{"compound": "GaNb₂C", "space_group": "R3m", "system": "(01-12) slab, top layer Ga, then Nb and, on the other side, top layer Nb, then C, Nb and Ga", "method": "DFT (r2SCAN)", "mean surface energy γ [J/m²]": 2.07, "tensile surface stress averaged over both faces and all in-plane directions [N/m]": 1.0}
{"compound": "ZnNiLa", "space_group": "P-62m", "system": "(10-10) slab, top layer half a plane of Zn, then Ni and, on the other side, top layer half a plane of Zn, then ZnNiLa", "method": "DFT (r2SCAN)", "mean surface energy γ [J/m²]": 1.08, "tensile surface stress averaged over both faces and all in-plane directions [N/m]": 0.6}
{"compound": "SnZnCu₂Te₃Se", "space_group": "Cm", "system": "(110) slab, top layer Te, then Zn and, on the other side, top layer Cu, then Te", "method": "r2SCAN+rVV10", "mean surface energy γ [J/m²]": 0.67, "tensile surface stress averaged over both faces and all in-plane directions [N/m]": 0.8}
{"compound": "Ir₂Ni", "space_group": "Immm", "system": "(011) slab, top layer Ir, then Ir and, on the other side, top layer Ni, then Ir", "method": "DFT (r2SCAN)", "mean surface energy γ [J/m²]": 2.73, "tensile surface stress averaged over both faces and all in-plane directions [N/m]": 1.9}